Calculations on Cs2TiSnO4 (Pmmn, no. 59) with r2SCAN yield a 5p orbital population per Sn atom (occupied states) of 1.3, a tin 5p band centre (filled states only, valence band top at zero) of -2.62 eV, a 2p orbital population per O atom (occupied states) of 5.0 and an oxygen 2p band centre (filled states only, valence band top at zero) of -2.24 eV.

With r2SCAN, we obtain for Sc3Zn8 (Immm, no. 71) an optical reflectivity R at 450 nm of 48 %, an optical reflectivity R at 550 nm of 45 %, an optical reflectivity R at 633 nm of 54 % and an optical reflectivity R at 650 nm of 56 %.